DFT results

With GGA-PBE, we obtain for a sheet of Hf6S10TeSe an E_vac − E_VBM of 5.7 eV.

With HSE, we obtain for a freestanding sheet of GeSe an E_vac − E_VBM of 4.4 eV.

With GGA-PBEsol, we obtain for a freestanding sheet of GaI4Na (same cell size and shape as NaAlI4) an E_vac − E_VBM of 5.9 eV.

With optB88-vdW, we obtain for a freestanding sheet of SSeSn (uniaxial strain of -2.4% parallel to the shortest primitive vector) (remark: doubtful) an E_vac − E_VBM of 6.7 eV.

Calculations on a freestanding sheet of ordered In0.5Ga0.5S (same cell size and shape as InGaSe2) with revTPSS (remark: doubtful) yield an E_vac − E_VBM of 6.3 eV.

With PBE0@PBE, we obtain for a freestanding sheet of ordered PdTe0.5Se0.5S (+1% in-plane biaxial strain) (remark: doubtful) an E_vac − E_VBM of 6.3 eV.

With GGA-PBEsol, we obtain for a freestanding sheet of ordered Hf0.8Zr0.2Se2 an E_vac − E_VBM of 5.5 eV.

Calculations on a freestanding sheet of BiSbSe3 with MS2 yield an E_vac − E_VBM of 5.7 eV.

With HSE03, we obtain for a freestanding sheet of S2Se2SnZr (remark: doubtful) an E_vac − E_VBM of 6.4 eV.

Calculations on a freestanding sheet of SSeZr (+3% in-plane biaxial strain) with WC (remark: doubtful) yield an E_vac − E_VBM of 6.0 eV.

Calculations on a freestanding sheet of O2Sn with GGA-PBE yield an E_vac − E_VBM of 8.3 eV.

With GGA-PBEsol, we obtain for a freestanding sheet of Hf2S2Se4Zr (-2% in-plane biaxial strain) an E_vac − E_VBM of 5.5 eV.

With HSE06@PBE, we obtain for a sheet of HgPSeS2 an E_vac − E_VBM of 6.5 eV.

With HSE, we obtain for a freestanding sheet of MoS2 (uniaxial ΔL/L_0 = +1.6% along the in-plane direction orthogonal to a shortest lattice vector) an E_vac − E_VBM of 6.4 eV.

Calculations on a freestanding sheet of GeSb2SeTe3 (uniaxial Δa/a_0 = +2% at fixed transverse dimensions, with a the shortest lattice vector) with PBE0@PBE (remark: doubtful) yield an E_vac − E_VBM of 6.4 eV.

Calculations on a freestanding sheet of ordered In0.5Ga0.5Se (+2.25% in-plane biaxial strain) with LDA (remark: doubtful) yield an E_vac − E_VBM of 6.1 eV.

Calculations on a freestanding sheet of ordered W0.75Mo0.25S1.75Te0.25 (+2.4% in-plane biaxial strain) with revTPSS (remark: doubtful) yield an E_vac − E_VBM of 5.2 eV.

Calculations on a sheet of HfSe2 with HSE yield an E_vac − E_VBM of 6.1 eV.

Calculations on a sheet of MoTe2 with LDA yield an E_vac − E_VBM of 5.1 eV.

Calculations on a sheet of Bi with r²SCAN (remark: doubtful: the k-points may have missed a band edge, or a crossing of bands) yield an E_vac − E_VBM of 4.1 eV.

Calculations on a freestanding sheet of SeSn with HSE yield an E_vac − E_VBM of 4.4 eV.

Calculations on a freestanding sheet of ordered Cd0.5Zn0.5Cl2 (same cell size and shape as MgZnCl4) with r2SCAN+D3(BJ) yield an E_vac − E_VBM of 8.0 eV.

With HSE06@PBE, we obtain for a freestanding sheet of Bi2OTe2 (remark: doubtful) an E_vac − E_VBM of 5.2 eV.

With HSE06@PBE, we obtain for a sheet of ZnAl2Se4 an E_vac − E_VBM of 5.3 eV.

With LDA, we obtain for a sheet of Ge4SSeTe2 (remark: doubtful) an E_vac − E_VBM of 4.8 eV.

With LDA, we obtain for a freestanding sheet of GePb3Se4 (remark: doubtful) an E_vac − E_VBM of 4.1 eV.

Calculations on a freestanding sheet of ordered GaSe0.5S0.5 with GGA-PBEsol (remark: doubtful) yield an E_vac − E_VBM of 6.1 eV.

With PBE+D3, we obtain for a sheet of SnO (-0.8% biaxial strain in its plane) an E_vac − E_VBM of 5.3 eV.

With GGA-PBEsol, we obtain for a freestanding sheet of PtS4Zr (uniaxial ΔL/L_0 = -2% along the in-plane direction orthogonal to a shortest lattice vector) an E_vac − E_VBM of 5.8 eV.

Calculations on a freestanding sheet of ordered W0.5Mo0.5S2 with GGA-PBEsol yield an E_vac − E_VBM of 5.9 eV.

With GGA-PBEsol, we obtain for a freestanding sheet of BrIn an E_vac − E_VBM of 5.0 eV.

With GGA-PBE, we obtain for a freestanding sheet of SSeW (-1% in-plane biaxial strain) (remark: doubtful) an E_vac − E_VBM of 5.8 eV.